Simulation summary

BEEF-vdW on rescaled rev-vdW-DF2 geometries run on Hf_Ti defect 1.8 Å beneath the Si-terminated (111) surface of C54-TiSi2, cell edges a₀ < b₀ < c₀ (remark: the same calculation in rev-vdW-DF2 missed its lab check on pure metals; the clean surface is partly reconstructed) finished: substitution energy of Hf for Ti relative to bulk Hf and bulk Ti = -0.03 eV, solute segregation energy (zero at the corresponding site 4.7 Å deep, negative where this site is more stable) = -0.42 eV
harmonic transition-state theory on rev-vdW-DF2 run on splitting of surface-bound AlCl into adsorbed aluminum and chlorine atoms on Mo(110) (remark: this method missed its lab check on barriers) finished: log10 of the forward rate constant in s⁻¹ at 200 °C = 9.3, log10 of the forward rate constant in s⁻¹ at 300 °C = 9.8, log10 of the forward rate constant in s⁻¹ at 400 °C = 10.2, log10(k_rev/s⁻¹) at 300 °C, per site at unit coverages = 7.6, reactive sticking coefficient at 300 °C (log10) = 0.0
r²SCAN+rVV10 run on Pbca-ZrO2 (antipolar orthorhombic polymorph), lattice-matched to the polar phase's (111) plane under 0% biaxial strain, in its own preferred orientation by energy (remark: not checked against measurements) finished: smallest pseudocubic lattice constant = 5.043 Å, intermediate-length cell edge in the pseudocubic setting = 5.084 Å, longest pseudocubic lattice parameter = 5.265 Å
HSE06 run on interstitial H near the monoclinic HfO2(001)/amorphous SiO2 interface, 2.3 Å from interface 2 on the monoclinic HfO2 side, bound to 1 O in charge state +1 and 2 Hf in charge state -1 (remark: one site in one model; a metastable level; its depth differs with its charge; this method missed its lab check; includes rebonding) finished: ε_vert(0→-1) − E_VBM(monoclinic HfO2) = 4.87 eV, relaxation energy after the vertical transition from charge 0 to -1 = 2.63 eV, ε_vert(-1→0) − E_VBM(monoclinic HfO2) = 0.31 eV, relaxation energy after the vertical transition from charge -1 to 0 = 1.93 eV, configuration-coordinate difference ΔQ between the 0 and -1 charge states = 11.9 amu^½ Å